{"compound": "Ba2OsP2", "space_group": "I4/mmm", "system": "under 1 GPa", "method": "r2SCAN", "magnetic moment [μB per atom]": 0.1}
{"compound": "Sr2Ga2Se5", "space_group": "Ima2", "method": "r2SCAN", "volume [Å³ per atom]": 27}
{"compound": "CaCoOS", "space_group": "Cmc2_1", "method": "PBEsol", "volume [Å³ per atom]": 16}
{"compound": "PbVF6", "space_group": "R-3m", "method": "r2SCAN", "largest spin moment on one atom [μB]": 0.962}
{"compound": "Pd3NiGe4", "space_group": "Pm", "method": "MACE-MPA-0 (machine-learned potential)", "formation energy [eV per atom]": -0.4}
{"compound": "InYAl2N4", "space_group": "P3m1", "system": "(0001) plane strained biaxially by -1.5%", "method": "evGW@r2SCAN", "computed band gap [eV]": 2.6}
{"compound": "WCrIr6", "space_group": "P4/mmm", "method": "MACE-MPA-0 (machine-learned potential)", "shear modulus (Hill average) [GPa]": 234.4, "Young's modulus (Hill average) [GPa]": 575.8, "elastic constant C11 [GPa]": 689.8, "elastic constant C12 [GPa]": 150.8, "elastic constant C13 [GPa]": 221.5, "elastic constant C33 [GPa]": 612.2}
{"compound": "Cs2MoI6", "space_group": "P-3m1", "system": "on the lattice of Cs2UI6", "method": "HSE06", "remark": "doubtful", "computed band gap [eV]": 0.6}
{"compound": "Nb16CuPt", "space_group": "Cmmm", "system": "(010) plane strained biaxially by +2.4%", "method": "r2SCAN", "density of states within about 0.4 eV of the Fermi level [states/eV per atom]": 0.956, "energy relative to the unstrained cell [meV/atom]": 12.17, "mean in-plane stress, positive in tension [GPa]": 4.275}
{"compound": "Lu6P2SbAs3", "space_group": "Cm", "method": "PBEsol+SOC", "density of states within about 0.4 eV of the Fermi level [states/eV per atom]": 0.155}
{"compound": "TiVCN", "space_group": "R3m", "method": "PBEsol", "formation energy [eV per atom]": -1.1}
{"compound": "Ag3In", "space_group": "I4/mmm", "system": "+1.6% [001] uniaxial strain", "method": "PBEsol", "density of states within about 0.2 eV of the Fermi level [states/eV per atom]": 0.299, "mean Fermi velocity [10⁵ m/s]": 12.11, "energy relative to the unstrained cell [meV/atom]": 0.611, "uniaxial stress, positive in tension [GPa]": 0.445}
{"compound": "C6H4F4Br2N2", "space_group": "P-1", "system": "lattice parameters set to C6H4F4I2N2 values", "method": "r2SCAN+D3(BJ)", "remark": "doubtful", "hole mass (harmonic mean over directions) [m_e]": 3.054}
{"compound": "LaKSeTe", "space_group": "R3m", "method": "r2SCAN", "computed band gap [eV]": 2.1}
{"compound": "Ca2ZrS2Se2", "space_group": "I4/mmm", "method": "WC", "density of states within about 0.2 eV of the Fermi level [states/eV per atom]": 0.107}
{"compound": "RuIn2", "space_group": "Fddd", "method": "PBEsol", "formation energy [eV per atom]": 0.0}